When O replacing N in the TiN(001) / a-HfO$_{2}$ / TiN(001) stack (N = 8.6×10¹³ cm⁻², inside the electrode at 4.2 Å from interface 1, first shell of 6 Ti) is calculated with DFT-PBEsol (remark: one site in one model; not checked against measurements), the formation energy at the metal gate Fermi level, chemical potentials from O$_{2}$ and N$_{2}$ molecules is -1.61 eV.